Computed values

Task: estimate the r2SCAN result for LaBiO4 (C2/c).
Answer: static dielectric constant 17.3

Q: What does r²SCAN+D3(BJ) give for spinel CdGa2O4?
A: The static dielectric constant is 10.8.

Q: What does PBEsol give for cubic Hf3N4 (I-43d) (remark: doubtful)?
A: The static dielectric constant is 36.4.
When Hf3N4 (amorphous) is measured, the static permittivity is 30 (film, grown by atomic layer deposition).

Q: What does PBEsol give for cubic CsRbNaAlH6 (#216)?
A: The static dielectric constant is 8.7.